First-principles data

When Li3Cr(PO4)2 (space group C2/m) is calculated with r2SCAN+U (remark: without scattering by spins), the κph,a (300 K, r2SCAN+U BTE) is 5.52 W m⁻¹ K⁻¹, the κ_lat,b (300 K, BTE, r²SCAN+U) is 6.64 W m⁻¹ K⁻¹, the phonon thermal conductivity in the c direction at 300 K from the BTE with r2SCAN+U force constants is 3.57 W m⁻¹ K⁻¹, the largest principal value of the r2SCAN+U BTE lattice thermal conductivity tensor at 300 K is 6.64 W m⁻¹ K⁻¹ and the κl,avg (300 K, isotopically pure, BTE, r²SCAN+U) is 5.27 W m⁻¹ K⁻¹.

We ran r²SCAN on Ba3AlO4 (space group I4/mcm) (remark: the magnetic order is undecided) and found that its largest site-resolved magnetic moment is 0.05 μ_B, its Js is 0.06 T and its absolute spin polarisation at the Fermi level is 20 %.

We ran r²SCAN on Mn2Al2HfON4 (space group R3m) and found that its calculated energy band gap is 1.6 eV.

We ran HSE06 on (CF4)(NOF3) (space group R3m) and found that its calculated energy band gap is 8.1 eV.